We ran DFT (r2SCAN) on lithium hexafluoroantimonate (space group R$\bar{3}$) and found that its field gradient Vzz (Li) is -0.014 ×10²¹ V/m², its field gradient's asymmetry (Li) is 0.00, its quadrupole coupling size (Li) is 0.014 MHz, its highest NQR line (Li) is 0.007 MHz, its field gradient Vzz (Sb) is -0.48 ×10²¹ V/m² and its field gradient's asymmetry (Sb) is 0.00.

When BaZr$_4$Se$_8$ (space group R$\bar{3}$m) is calculated with hybrid DFT (HSE06), the calculated band gap is 0.00 eV.

When CoC$_2$O$_4$·4H$_2$O (space group P$\bar{1}$) is calculated with r2SCAN+U+rVV10 shifted to the HSE06 gap, the refractive index at 589 nm (at 38° from a) is 1.48, the refractive index at 589 nm (at 59° from a) is 1.56 and the refractive index at 589 nm (at 29° from c) is 1.74.

When Mg$_3$Rh$_3$Sb (space group R$\bar{3}$m) is calculated with DFT (r2SCAN), the field gradient Vzz (Sb) is 4.52 ×10²¹ V/m², the field gradient's asymmetry (Sb) is 0.00, the quadrupole coupling size (Sb) is 59.3 MHz and the highest NQR line (Sb) is 17.8 MHz.

We ran DFT (r2SCAN) on Li$_4$Pd$_3$Si (space group R32) and found that its interband ε2 (3 eV) is 8.7 and its interband ε2 (5 eV) is 3.8.

We ran DFT (r2SCAN) on silver copper sulfide (space group Pnma) and found that its electron density of states mass is 1.4 m_e, its effective density of conduction states at 300 K is 4.4e+19 per cm³, its distance to the next conduction band is 0.67 eV, its hole mass is 0.66 m_e, its hole density of states mass is 1.1 m_e and its effective density of valence states at 300 K is 2.7e+19 per cm³.

When C$_8$H$_{12}$Br$_2$O$_4$ (space group P2$_1$/c) is calculated with r2SCAN+rVV10, the electron density of states mass is 8.9 m_e, the effective density of conduction states at 300 K is 6.6e+20 per cm³, the distance to the next conduction band is 0.00 eV, the hole mass is 7.2 m_e, the hole density of states mass is 7.9 m_e and the effective density of valence states at 300 K is 5.6e+20 per cm³.

When Pt4B3 (space group C2/c) is calculated with DFT (r2SCAN), the interband ε2 (3 eV) is 14 and the interband ε2 (5 eV) is 10.

When C$_{10}$H$_8$N$_4$O$_3$S (space group P2$_1$) is calculated with r2SCAN+rVV10 shifted to the HSE06 gap, the refractive index at 589 nm (along b) is 1.79, the refractive index at 589 nm (at 47° from a) is 1.80 and the refractive index at 589 nm (at 32° from c) is 1.97.

We ran DFT (r2SCAN) on Cs2KLaF6 (space group P21/c) and found that its quadrupole coupling size (K) is 0.454 MHz, its highest NQR line (K) is 0.240 MHz, its field gradient Vzz (La) is 1.97 ×10²¹ V/m², its field gradient's asymmetry (La) is 0.56, its quadrupole coupling size (La) is 9.79 MHz and its highest NQR line (La) is 2.03 MHz.

When MgZr$_2$Ta (space group Cmmm) is calculated with DFT (r2SCAN) (remark: elastically unstable), the elastic constant (C44) is -16.8 GPa, the elastic constant (C55) is 56.1 GPa and the elastic constant (C66) is 56.1 GPa.

When Ba$_2$CuZnFe$_2$F$_{14}$ (space group C2/c) is calculated with r2SCAN+U, the calculated band gap is 1.68 eV.

When Cs$_2$Lu$_2$Sb$_2$S (space group I4/mmm) is calculated with r2SCAN+rVV10, the wavelength (dip in reflectance) is 390 nm and the reflectance (dip in reflectance) is 29 %.

We ran r2SCAN+rVV10 on La3Bi2Se (space group P-3m1) and found that its field gradient Vzz (Bi) is 2.33 ×10²¹ V/m², its field gradient's asymmetry (Bi) is 0.00, its quadrupole coupling size (Bi) is 23.8 MHz, its highest NQR line (Bi) is 3.97 MHz, its field gradient Vzz (Se) is -3.11 ×10²¹ V/m² and its field gradient's asymmetry (Se) is 0.00.

We ran r2SCAN+U on MgFeP$_4$O$_{12}$ (space group C2/c) and found that its largest spin moment within a sphere is 3.46 μB, its mean spin splitting in the top 1 eV of filled states is 0.002 eV and its mean spin splitting in the bottom 1 eV of empty states is 0.012 eV.

When K2Ag2CaCl6 (space group C2/m) is calculated with hybrid DFT (HSE06), the calculated least direct gap is 4.50 eV and the calculated band gap with spin-orbit coupling is 4.40 eV.